Calculated properties

- cadmium selenide (CdSe) (Pmmn), (100)-oriented surface, thickness t = 6.5 Å: HISS theoretical energy gap 2.65 eV [experiment: bulk CdSe (phase not stated): band gap = 1.74 eV (bulk, direct)]
- Ba2In2AsP (Pmn21): DFT (LDA) theoretical energy gap 0.00 eV